Calculated properties

When trigonal ordered PtS0.2SeTe0.8 (space group P3m1, #156) is calculated with optB86b-vdW (remark: doubtful: it includes the strain energy of another functional's geometry), the heat of formation is -0.35 eV per atom. We ran GGA-PBE on Ag5AuSn2 (space group Amm2) (remark: doubtful: it includes the strain energy of another functional's geometry) and found that its heat of formation is -0.01 eV per atom. We ran LDA on cubic Al3 B1 N4 (space group P-43m, #215) and found that its heat of formation is -1.51 eV per atom. When orthorhombic ordered Hf1.5Zr0.5N (space group Imma, #74) is calculated with GGA-PBE, the heat of formation is -1.21 eV per atom. We ran GGA-PBEsol on orthorhombic ordered Mg0.625Cd0.375Se (space group P222, #16) and found that its heat of formation is -0.97 eV per atom. When YSc3AlN5 (space group R3m) is calculated with PET-OMat-S (machine-learned potential), the heat of formation is -1.70 eV per atom. We ran SevenNet-l3i5 (machine-learned potential) on monoclinic Al1 Cl2 P2 Sb1 (space group P2/m, #10) (remark: doubtful: it relaxed to a cell whose proportions differ from the given one's by over 8%) and found that its heat of formation is -0.40 eV per atom. When In2GaAlSb4 (space group Pmm2) is calculated with GGA-PBEsol, the heat of formation is -0.09 eV per atom. We ran RPBE on tetragonal Mn1 Si1 Y1 (space group P4/nmm, #129) (remark: doubtful: it includes the strain energy of another functional's geometry) and found that its heat of formation is -0.57 eV per atom. We ran PW91 on orthorhombic Hf3 Mo1 N4 (space group Cmmm, #65) (remark: doubtful: it includes the strain energy of another functional's geometry) and found that its heat of formation is -1.43 eV per atom. When Ba2HfZrO6 (space group P4/mmm) is calculated with MACE-MPA-0 (machine-learned potential), the heat of formation is -3.45 eV per atom. We ran GGA-PBE on tetragonal Bi2 Fe1 Ir1 O6 (space group P4mm, #99) and found that its heat of formation is -0.88 eV per atom. When Mg3Hg2ZnTe6 (space group P3m1) is calculated with rVV10+SOC, the heat of formation is -0.51 eV per atom. When tetragonal Al3 Co3 Cu1 Pt1 (space group P4mm, #99) is calculated with r²SCAN (remark: doubtful: it includes the strain energy of another functional's geometry), the heat of formation is -0.46 eV per atom. We ran r2SCAN+D3(BJ) on zinc-blende GaN (space group F-43m) (remark: doubtful: it includes the strain energy of another functional's geometry) and found that its heat of formation is -0.65 eV per atom. Experiment gives GaN (P63mc) a formation enthalpy of -160 kJ/mol. We ran PET-OMAD-S (machine-learned potential) on InGa3P3As (space group P3m1) and found that its heat of formation is -0.30 eV per atom.